DFT results

Calculations on SrCu (space group #194) with r²SCAN yield an average volume per atom of 31.1 Å³/atom.
With PET-MAD-S 1.6 (machine-learned potential), we obtain for zircon scandium vanadate (uniaxial strain ∥ [001]: -3.6%) a strain-induced change in total energy of 13.66 meV per atom and a σ (uniaxial, tension positive) of -10.61 GPa.
Calculations on Hf2O (space group #164) with vdW-DF-cx yield an average volume per atom of 15.2 Å³/atom.
Calculations on In4Ga3P3As4 (space group #160) with PET-OMat-S (machine-learned potential) yield a G_VRH of 30.72 GPa, a VRH Young's modulus of 77.93 GPa, an elastic stiffness coefficient c11 of 100.9 GPa, an elastic stiffness coefficient c12 of 35.71 GPa, an elastic stiffness coefficient c13 of 29.15 GPa and an elastic stiffness coefficient c33 of 115.3 GPa.
Calculations on HfPt2S6 (space group #162) with LAK yield a hole effective mass (harmonic mean over directions) of 0.723 mₑ.
With r²SCAN, we obtain for Y3Co4As4 (space group Immm) a unit-cell edge length a of 3.863 Å, a unit-cell edge length b of 3.974 Å, a lattice constant c of 23.95 Å, a ρ_calc of 7.247 g/cm³ and a mean nearest-neighbor separation of 2.468 Å.
With BEEF-vdW, we obtain for LuBiO4 (space group I41/a) a hole effective mass (harmonic mean over directions) of 2.706 mₑ.
With LDA, we obtain for Fe2Co2Si (space group #166) a total magnetic moment per atom of 1.28 μ_B/atom.
With sX-LDA, we obtain for Be8CoIrAl2 (space group P-4m2) (at 6 GPa) a strong-absorption onset (α = 10 μm⁻¹) of 1.047 eV, a R(589 nm) of 48.23 %, an optical constant n at 589 nm of 4.628, a k at 589 nm of 2.020, an optical constant n at 193 nm of 2.083 and a k at 193 nm of 2.559.
Calculations on W2ZrS5Te (space group P3m1) with rVV10 yield a formation energy per atom of -0.87 eV per atom.
Calculations on KTlAu2I4 (space group #23) with HSE06 yield an average volume per atom of 41.8 Å³/atom.
Calculations on NbV2Se4Te2 (space group #156) (ferromagnetic) with HSE06+D3(BJ) yield a calculated bandgap energy of 0.00 eV.